{"formula": "(11-20) trigonal ZrSiC2 surface", "sg": "P3m1", "case": "8.2 Å thick", "xc": "HSE06@PBE", "remark": "doubtful: the cells may differ in a second way, such as a distortion that only some of them made, so their differences needn't come from the stated change", "theoretical VBM–CBM gap [eV]": 1.1}
{"formula": "(010) orthorhombic barium chloride surface", "case": "4.7 Å thick", "xc": "DFT (PBEsol)", "theoretical VBM–CBM gap [eV]": 5.7}
{"formula": "Li2BiNbO6", "sg": "R-3", "case": "(11-20) surface, 10.5 Å film", "xc": "DFT (PBE)", "theoretical VBM–CBM gap [eV]": 0.9}
{"formula": "BaSrF4", "sg": "Pmn21", "case": "(100) surface, 6.0 Å film", "xc": "HSE06@PBE", "theoretical VBM–CBM gap [eV]": 7.8}
{"formula": "monoclinic ordered Hf0.5Zr0.5O2", "sg": "Pc", "xc": "DFT (PBE)", "theoretical VBM–CBM gap [eV]": 3.9}
{"formula": "(010) monoclinic LiMg2Sn surface", "sg": "Cm", "case": "10.0 Å thick", "xc": "DFT-LDA", "theoretical VBM–CBM gap [eV]": 0.0}
{"formula": "monoclinic HfPtS4", "sg": "P2/m", "xc": "HSE06 hybrid DFT", "theoretical VBM–CBM gap [eV]": 1.3}
{"formula": "orthorhombic ordered WSe1.5Te0.5", "sg": "Pmn2_1", "case": "two-dimensional crystal, 2-layer", "xc": "HSE06@PBE", "theoretical VBM–CBM gap [eV]": 1.5}